DFT results

At the r2SCAN, harmonic level, VCu2KSe4 in Ama2 shows a lowest optical phonon frequency ω_opt(Γ) in r2SCAN (< 0 if imaginary) of 30 cm^-1, a r2SCAN wavenumber of the highest optical mode at Γ excluding the non-analytical term of 379 cm^-1, a lowest r2SCAN vibrational frequency among modes that double the unit cell (negative for an imaginary mode) of 10 cm^-1, a most negative vibrational frequency with the r2SCAN meta-GGA (0 if all frequencies are real) of 0 cm^-1, a highest lattice vibrational frequency from the r2SCAN meta-GGA of 382 cm^-1 and a mean phonon wavenumber at the r²SCAN level of 157 cm^-1. At the r2SCAN, harmonic level, Al3Sr3N5 in P-1 shows a lowest optical phonon frequency ω_opt(Γ) in r2SCAN (< 0 if imaginary) of 71 cm^-1, a r2SCAN wavenumber of the highest optical mode at Γ excluding the non-analytical term of 794 cm^-1, a lowest r2SCAN vibrational frequency among modes that double the unit cell (negative for an imaginary mode) of 51 cm^-1, a most negative vibrational frequency with the r2SCAN meta-GGA (0 if all frequencies are real) of 0 cm^-1, a highest lattice vibrational frequency from the r2SCAN meta-GGA of 818 cm^-1 and a mean phonon wavenumber at the r²SCAN level of 376 cm^-1.